Simulation summary

When digallium pentatelluride (Ga2Te5) (#87) is calculated with r2SCAN+rVV10, the rms displacement at 298 K (Ga, c) is 0.095 Å, the rms displacement at 298 K (Ga, perpendicular to c) is 0.122 Å, the rms displacement at 298 K (Te, c) is 0.109 Å and the rms displacement at 298 K (Te, perpendicular to c) is 0.115 Å.